Simulation summary

formula & symmetry & case & theory & remark & result & experiment \\
\hline
ZrTiSe4 & P2/m & Bi substituting for Ti, 1 in 4 & vdW-DF2 & doubtful: it includes the strain energy of another functional's geometry & energy of substitution 2.98 eV & - \\
Cu1 Si1 Zr1 & Pnma, no. 62 & Mn_Cu, 1 in 8 & GGA-PBEsol & - & electronic density of states near the Fermi level (within about 0.4 eV) 0.510 states/eV per atom & - \\
Cd1 Mg4 O6 Zn1 & C2, no. 5 & - & MACE-MPA-0 (machine-learned potential) & - & bulk modulus B0 146 GPa & - \\
Rb2CuF5 & P4/mmm & Cl substituting for F (5-fold site), 1 in 20 & r²SCAN+D4 & - & M_tot per cell 4 μ_B; max. atomic spin moment ms 1.188 μ_B & - \\
ThSi2-type YSi2 & - & Sb_Si, 1 in 36 & GGA-PBEsol & doubtful & energy of substitution 1.21 eV & - \\
L12 MnNi3 & - & - & PBEsol+SOC & - & magnetization M 1.18 μB per atom & saturation moment per atom 1.1 μB (Cu3Au type, 0 K, ordered state) \\
Sc2O & I41/amd & (100) surface, 10.9 Å film & HSE12s & - & theoretical energy band gap 0.00 eV & - \\
Co2 Hf2 Ir1 & - & (100) surface slab, about 10 Å thick (on the ordered crystal's own axes) & DFT-LDA & - & theoretical energy band gap 0.00 eV & - \\